Within r²SCAN on r²SCAN+rVV10 geometries, an N atom (bonded to H, C and N; donating an H bond to O) of intact adsorbed 1,2,4-triazole on Ru(0001), with a quarter layer of O in hcp hollows (2×2) (coverage 0.99 per nm²) is found to have an initial-state Bader charge of N (no core hole) of -0.92 e, a Bader charge of N with the core hole (hole charge included) of -0.97 e and a ΔN_Bader of the adsorbate (core-hole state minus ground state, overestimates charge transfer) of 0.59.
An N atom (in a molecule with no bond to the surface; bonded to 2 C and Si) of intact adsorbed SiMe2(NMe2)2 on α-cristobalite SiO2(101) surface with 4.9 single silanol groups per nm² (coverage 0.61 per nm²) was studied in r²SCAN on r²SCAN+rVV10 geometries, where its initial-state Bader charge of N (no core hole) equals -1.58 e, its Bader charge of N with the core hole (hole charge included) equals -1.34 e and its ΔN_Bader of the adsorbate (core-hole state minus ground state, overestimates charge transfer) equals 0.05.
An N atom (bonded to 2 H and C, and to Al of the surface) of intact adsorbed BuNH2 on a-Al2O3 with OH coverage of 7.2 nm⁻² (coverage 0.90 per nm²) was studied in r²SCAN on r²SCAN+rVV10 geometries (remark: one small patch, and a learned potential made the glass; the surface is metastable, as it has a lower form), where its initial-state Bader charge of N (no core hole) equals -1.27 e, its Bader charge of N with the core hole (hole charge included) equals -1.29 e and its ΔN_Bader of the adsorbate (core-hole state minus ground state, overestimates charge transfer) equals 0.12.
Within r²SCAN, C on the B site (C(B)) in c-BN (charge +1) is found to have a N Bader charge averaged over 4 atoms located 1.5 Å from the center of the defect of -1.76 e and a B Bader charge averaged over 11 atoms located 2.6 Å from the center of the defect of 2.20 e.